Computed values

zinc-blende cadmium(II) selenide, +2% biaxial (001) strain at constant perpendicular cell length by PBE (remark: without LO-TO splitting) → maximum zone-center phonon frequency (no LO-TO splitting) 147 cm-1 [lab value: unstrained CdSe (zincblende, F-43m): zone-centre TO phonon 169 cm⁻¹ (300 K)]